Compound & Symmetry & Functional & Result \\
\hline
Ca2ScAg3 & P4/mmm & DFT (r2SCAN) & unscreened Drude plasma frequency ħω_p 4.86 eV; smallest principal value of unscreened ħω_p 3.94 eV; lowest-energy plasmon 10.55 eV; plasmonic quality factor −ε_1/ε_2 at 633 nm 0.98; opaque-surface solar absorptance α_sol 33 %; light transmittance τ_v of a 10 nm layer 50 % \\
Sc6Al2ON & Fm-3m & DFT (r2SCAN) & unscreened Drude plasma frequency ħω_p 3.29 eV; lowest-energy plasmon 0.73 eV; width of the transparent region above the plasmon frequency 0.07 eV; opaque-surface solar absorptance α_sol 51 %; light transmittance τ_v of a 10 nm layer 18 %; average interband dielectric loss factor ε″ over the 800–2500 nm band 7.3 \\
Ca3Mg2 & Fdd2 & DFT (r2SCAN) & unscreened Drude plasma frequency ħω_p 3.85 eV; smallest principal value of unscreened ħω_p 3.64 eV; lowest-energy plasmon 9.32 eV; plasmonic quality factor −ε_1/ε_2 at 633 nm 2.4; opaque-surface solar absorptance α_sol 19 %; light transmittance τ_v of a 10 nm layer 58 % \\
Ca2ZnAl & Fm-3m & DFT (r2SCAN) & unscreened Drude plasma frequency ħω_p 5.50 eV; lowest-energy plasmon 11.64 eV; opaque-surface solar absorptance α_sol 35 %; light transmittance τ_v of a 10 nm layer 27 %; average interband dielectric loss factor ε″ over the 800–2500 nm band 11 \\
La2Ru5Si4 & Fmmm & DFT (r2SCAN) & unscreened Drude plasma frequency ħω_p 2.06 eV; smallest principal value of unscreened ħω_p 1.92 eV; lowest-energy plasmon 16.68 eV; opaque-surface solar absorptance α_sol 49 %; light transmittance τ_v of a 10 nm layer 25 %; spectral width of the hyperbolic regime 0.00 eV \\
Mg6PdPt & R-3m & DFT (r2SCAN) & unscreened Drude plasma frequency ħω_p 7.04 eV; smallest principal value of unscreened ħω_p 6.84 eV; lowest-energy plasmon 12.35 eV; plasmonic quality factor −ε_1/ε_2 at 633 nm 0.27; opaque-surface solar absorptance α_sol 27 %; light transmittance τ_v of a 10 nm layer 30 % \\
ErZnSn2 & P4/nmm & DFT (r2SCAN) & unscreened Drude plasma frequency ħω_p 5.38 eV; smallest principal value of unscreened ħω_p 4.13 eV; lowest-energy plasmon 14.19 eV; opaque-surface solar absorptance α_sol 38 %; light transmittance τ_v of a 10 nm layer 16 %; spectral width of the hyperbolic regime 0.00 eV \\
Mg5Pt4Zn4 & I4/m & DFT (r2SCAN) & unscreened Drude plasma frequency ħω_p 5.17 eV; smallest principal value of unscreened ħω_p 4.71 eV; lowest-energy plasmon 8.80 eV; plasmonic quality factor −ε_1/ε_2 at 633 nm 0.92; opaque-surface solar absorptance α_sol 27 %; light transmittance τ_v of a 10 nm layer 28 % \\